Calculated properties

DFT-HSE06 predicts that Hg4Cd2Se3S3 (P1, no. 1) (remark: doubtful: it includes the strain energy of another functional's geometry) has an energy relative to the composition-weighted average of CdHg2S3 and CdHg2Se3 in their Cmc21 forms of -0.201 meV per atom.
DFT-HSE06 gives Hg4Cd2Se5S (Cm, no. 8) (remark: doubtful: it includes the strain energy of another functional's geometry) an energy relative to the composition-weighted average of CdHg2S3 and CdHg2Se3 in their Cmc21 forms of -0.287 meV per atom.